r2SCAN predicts that tetragonal Co2ZnGa intermetallic (I4/mmm, No. 139) has an interband ε_2 averaged over 800–2500 nm of 28.

r2SCAN gives NdZn5 (P6/mmm) an interband ε_2 averaged over 800–2500 nm of 28.

r2SCAN gives Cu2PSe3 (Imm2) an interband ε_2 averaged over 800–2500 nm of 7.3.

r2SCAN gives tetragonal Sr2MgIn3Sn4 intermetallic (P-4m2, No. 115) an interband ε_2 averaged over 800–2500 nm of 19.

r2SCAN predicts that orthorhombic ScRhAgAu intermetallic (Pmmm, No. 47) has an interband ε_2 averaged over 800–2500 nm of 25.

r2SCAN predicts that monoclinic LaRhSn intermetallic (C2/m, No. 12) has an interband ε_2 averaged over 800–2500 nm of 28.

r2SCAN predicts that hexagonal HoRh6Ge4 (holmium rhodium germanide) (P-6m2, No. 187) has an interband ε_2 averaged over 800–2500 nm of 36.

r2SCAN gives monoclinic C2GeS3Y6 (C2/m, No. 12) an interband ε_2 averaged over 800–2500 nm of 8.9.

r2SCAN predicts that orthorhombic Mg3Zr2Ga3 intermetallic (Pmmm, No. 47) has an interband ε_2 averaged over 800–2500 nm of 21.

r2SCAN predicts that ScAuAl2 (Cmcm) has an interband ε_2 averaged over 800–2500 nm of 27.

r2SCAN gives tetragonal TiPd9Sb2 (titanium palladium antimonide) (P4/mmm, No. 123) an interband ε_2 averaged over 800–2500 nm of 44.

r2SCAN predicts that tetragonal YScNb2Ge2 (yttrium scandium niobium germanide) (P4mm, No. 99) has an interband ε_2 averaged over 800–2500 nm of 19.

r2SCAN gives trigonal Pt2SnSe3 (platinum tin selenide) (P-3m1, No. 164) an interband ε_2 averaged over 800–2500 nm of 32.

r2SCAN gives orthorhombic As3P (Pmm2, No. 25) an interband ε_2 averaged over 800–2500 nm of 39.

r2SCAN predicts that Ca2Rh2Ge (C2/c) has an interband ε_2 averaged over 800–2500 nm of 28.

r2SCAN predicts that tetragonal HfTiMoAl intermetallic (P4mm, No. 99) has an interband ε_2 averaged over 800–2500 nm of 27.

r2SCAN gives orthorhombic Zr3ZnAl intermetallic (Cmcm, No. 63) an interband ε_2 averaged over 800–2500 nm of 33.

r2SCAN predicts that rhombohedral Ca2NpIr3 intermetallic (R-3m, No. 166) has an interband ε_2 averaged over 800–2500 nm of 30.

r2SCAN predicts that hexagonal Mg3PtAl3Sn2 intermetallic (P-62m, No. 189) has an interband ε_2 averaged over 800–2500 nm of 15.

r2SCAN+rVV10 predicts that monoclinic CaAu2BiSb (calcium gold bismuth antimonide) (P21/m, No. 11) has an interband ε_2 averaged over 800–2500 nm of 32.

r2SCAN gives La2NiIr3Sb4 (P-4m2) an interband ε_2 averaged over 800–2500 nm of 28.

r2SCAN+rVV10 predicts that monoclinic calcium diantimonide (P21/m, No. 11) has an interband ε_2 averaged over 800–2500 nm of 23.

r2SCAN predicts that tetragonal TiMn2C (titanium manganese carbide) (P4/nmm, No. 129) has an interband ε_2 averaged over 800–2500 nm of 18.

r2SCAN+rVV10 gives tetragonal Zr3Se2 (zirconium selenide) (I4/mmm, No. 139) an interband ε_2 averaged over 800–2500 nm of 15.